Simulation summary

formula; case; method; remark; core-level Hf 4f7/2 binding energy (from the vacuum level of the adsorbate-free surface, calibrated to one measured line) [eV]
HfO2(-111) (monoclinic, hydroxylated, 2.3 terminal OH nm⁻² + 2.3 bridging OH nm⁻²); "surface Hf atom (bonded to 6 O, and to C of the adsorbate; 1.6 Å below the adsorbate-free surface's top heavy atom) beside intact adsorbed pyrrole, coverage 0.76 per nm²"; PBEsol ΔSCF on r²SCAN+rVV10 geometries; "its lab check passed, but had no case like this; its calibration, in a metal, may not carry over; less sure for a transition metal in a compound"; 21.14
amorphous SiO2 with 4.1 OH per nm²; Hf atom (bonded to 4 O, and to O of the surface) of intact adsorbed Hf(OMe)4, coverage 0.69 per nm²; HSE06 ΔSCF on r²SCAN+rVV10 geometries; "its lab check passed, but had no case like this; one small patch, and a learned potential made the glass; the surface is metastable, as it has a lower form; its calibration, in a metal, may not carry over; less sure for a transition metal in a compound"; 22.02